Simulation summary

At the RPBE//r²SCAN+rVV10 level, an inhibitor layer of methanesulfonic acid (bound by MeSO3H → CH3SO3* + ½ H2) on bare Mo(110) (1.54 nm² cell) (remark: r2SCAN+rVV10 missed its lab check on layers' densities and losses) shows a saturation uptake per unit area, until sites run out or further molecules gain over 2.0 eV less than the first of 5.9 molecules per nm².

At the r²SCAN+rVV10 level, an inhibitor layer of butanal (bound by butanal → C4H7O* + H*) on bare C54-TiSi2(001) (1.57 nm² cell) (remark: this method missed its lab check on layers' densities and losses; the slab has a lower form) shows a saturation uptake per unit area, until sites run out or further molecules gain over 1.4 eV less than the first of 3.8 molecules per nm².